{"compound": "gaseous (tert-butyl)tris(dimethylamido)tin (Sn(tBu)(NMe2)3)", "system": "Sn atom (bonded to 3 N and C), in the isolated-molecule limit", "method": "HSE06 ΔSCF on r2SCAN+rVV10 geometries", "remark": "its calibration, in a metal, may not carry over", "core-level Sn 3d5/2 binding energy (from the vacuum level, calibrated to one measured line) [eV]": 491.31}
{"compound": "α-cristobalite SiO2(101) with 4.9 single silanols per nm²", "system": "Sn atom (in C4H12N2Sn; bonded to 2 N, and to O of the surface) of the adsorbed product of the step O-Sn(NMe2)3* + H → O-Sn(NMe2)2* + HNMe2 (earlier: Sn(NMe2)4 binds at O-H and loses NMe2 as HNMe2), coverage 0.61 per nm²", "method": "PBEsol ΔSCF on r2SCAN+rVV10 geometries", "remark": "its lab check passed, but had no case like this; its calibration, in a metal, may not carry over; the product may have lower forms", "core-level Sn 3d5/2 binding energy (from the vacuum level of the adsorbate-free surface, calibrated to one measured line) [eV]": 491.78}
{"compound": "bare (110) surface of rutile SnO2", "system": "surface Sn atom (bonded to 5 O, and to Cl of the adsorbate; 1.3 Å below the adsorbate-free surface's top heavy atom; one of 2 alike) beside the adsorbed product of the step MoO2Cl2 → MoO2Cl* + Cl*, adsorbate coverage of 0.78 per nm²", "method": "PBEsol ΔSCF on r2SCAN+rVV10 geometries", "remark": "its lab check passed, but had no case like this; its calibration, in a metal, may not carry over; the product may have lower forms", "core-level Sn 3d5/2 binding energy (from the vacuum level of the adsorbate-free surface, calibrated to one measured line) [eV]": 492.81}
{"compound": "hydroxylated α-Al2O3 (0001) facet with bridge-bonded OH at a surface concentration of 15.3/nm²", "system": "Sn atom (bonded to 4 O, and to O of the surface) of intact adsorbed Sn(OMe)4, adsorbate coverage of 0.73 per nm²", "method": "r2SCAN ΔSCF on r2SCAN+rVV10 geometries", "remark": "its lab check passed, but had no case like this; its calibration, in a metal, may not carry over", "core-level Sn 3d5/2 binding energy (from the vacuum level of the adsorbate-free surface, calibrated to one measured line) [eV]": 491.42}
{"compound": "pristine copper (111) substrate", "system": "Sn atom (in Br2Sn; bonded to 2 Br, and to 3 Cu of the surface) of reacted SnBr4 (split into Br2Sn (on Cu) and 2 × Br (on Cu)), adsorbate coverage of 1.14 per nm²", "method": "PBEsol ΔSCF on r2SCAN+rVV10 geometries", "remark": "its lab check passed, but had no case like this; its calibration, in a metal, may not carry over; other products may be lower", "core-level Sn 3d5/2 binding energy (from the Fermi level, calibrated to one measured line) [eV]": 485.68}
{"compound": "(2×2)-O_hcp/Ru(0001) at θ_O = 0.25", "system": "Sn atom (in C6H18N3Sn; bonded to 3 N, and to 2 Ru of the surface) of reacted Sn(NMe2)4 (split into C6H18N3Sn (on Ru) and C2H6N (on Ru)), adsorbate coverage of 0.99 per nm²", "method": "PBEsol ΔSCF on r2SCAN+rVV10 geometries", "remark": "its lab check passed, but had no case like this; its calibration, in a metal, may not carry over; other products may be lower", "core-level Sn 3d5/2 binding energy (from the Fermi level, calibrated to one measured line) [eV]": 485.45}
{"compound": "bare CoSi2(111), ending in a Si-Co-Si trilayer", "system": "Sn atom (in C6H18N3Sn; bonded to 3 N, and to Co and 2 Si of the surface) of reacted Sn(NMe2)4 (split into C6H18N3Sn (on Co and Si) and C2H6N (on Si)), coverage 0.91 per nm²", "method": "RPBE ΔSCF on r2SCAN+rVV10 geometries", "remark": "its lab check passed, but had no case like this; its calibration, in a metal, may not carry over; other products may be lower", "core-level Sn 3d5/2 binding energy (from the Fermi level, calibrated to one measured line) [eV]": 485.97}
{"compound": "clean (110)-oriented RuAl surface", "system": "Sn atom (bonded to 4 N, and to 2 Al and 2 Ru of the surface) of intact adsorbed Sn(NMe2)4, adsorbate coverage of 1.00 per nm²", "method": "r2SCAN ΔSCF on r2SCAN+rVV10 geometries", "remark": "its lab check passed, but had no case like this; partly dissociated, with a bond stretched by over 18%; its calibration, in a metal, may not carry over; at best metastable, as a reacted form is lower", "core-level Sn 3d5/2 binding energy (from the Fermi level, calibrated to one measured line) [eV]": 485.62}
{"compound": "clean (100) surface of silicon with p(2×2) ordering of buckled dimers", "system": "Sn atom (in C6H18N3Sn; bonded to 3 N) of reacted Sn(NMe2)4 (split into C6H18N3Sn (on Si) and C2H6N (on Si)), adsorbate coverage of 0.85 per nm²", "method": "PBEsol ΔSCF on r2SCAN+rVV10 geometries", "remark": "its lab check passed, but had no case like this; its calibration, in a metal, may not carry over; other products may be lower", "core-level Sn 3d5/2 binding energy (from the vacuum level of the adsorbate-free surface, calibrated to one measured line) [eV]": 491.19}
{"compound": "gaseous tris(dimethylamido)(isopropyl)tin (Sn(iPr)(NMe2)3)", "system": "Sn atom (bonded to 3 N and C), isolated molecule", "method": "r2SCAN ΔSCF on r2SCAN+rVV10 geometries", "remark": "its calibration, in a metal, may not carry over", "core-level Sn 3d5/2 binding energy (from the vacuum level, calibrated to one measured line) [eV]": 491.26}
{"compound": "bare Rh(111)", "system": "Sn atom (bonded to 4 N, and to 2 Rh of the surface) of intact adsorbed Sn(NMe2)4, coverage 1.01 per nm²", "method": "r2SCAN ΔSCF on r2SCAN+rVV10 geometries", "remark": "its lab check passed, but had no case like this; partly dissociated, with a bond stretched by over 18%; its calibration, in a metal, may not carry over; at best metastable, as a reacted form is lower", "core-level Sn 3d5/2 binding energy (from the Fermi level, calibrated to one measured line) [eV]": 485.09}
{"compound": "gaseous tetrakis(ethylmethylamido)tin (Sn(NEtMe)4)", "system": "Sn atom (bonded to 4 N), in the isolated-molecule limit", "method": "RPBE ΔSCF on r2SCAN+rVV10 geometries", "remark": "its calibration, in a metal, may not carry over", "core-level Sn 3d5/2 binding energy (from the vacuum level, calibrated to one measured line) [eV]": 491.24}
{"compound": "gaseous tetrakis(dimethylamido)tin (Sn(NMe2)4)", "system": "Sn atom (bonded to 4 N), isolated molecule", "method": "HSE06 ΔSCF on r2SCAN+rVV10 geometries", "remark": "its calibration, in a metal, may not carry over", "core-level Sn 3d5/2 binding energy (from the vacuum level, calibrated to one measured line) [eV]": 491.58}